DFT results

Pd2ScZn9 [R-3m] was studied in DFT (r2SCAN), where its interband contribution to ε2 at 0.5 eV equals 64, its interband contribution to ε2 at 0.75 eV equals 75, its interband contribution to ε2 at 1 eV equals 56, its interband contribution to ε2 at 1.25 eV equals 41, its interband contribution to ε2 at 1.5 eV equals 28 and its interband contribution to ε2 at 2 eV equals 21.